First-principles data

Q: What does rev-vdW-DF2//r2SCAN+rVV10 give for the reaction O-Ni(C5H5)* + HCOOH → O-Ni(O2CH)* + CpH (co-reactant's ligand exchange; following O-H* + NiCp2 → O-Ni(C5H5)* + CpH; the grafted Ni is bonded to one O of the surface) on hydroxylated α-cristobalite SiO2(101) with 4.9 single silanols per nm² (lateral cell area of 1.63 nm²) (remark: not checked against measurements)?
A: The E_ads of the unreacted molecule (negative = bound) is -0.71 eV, the overall reaction energy, from separated reactants to separated products is 1.16 eV, the ΔE_rxn from the separated reactants to the separated products, at the most favourable site found is 0.53 eV, the reaction energy from separated reactants to adsorbed products, before desorption is -0.84 eV and the energy of desorption of the gaseous product is 2.00 eV.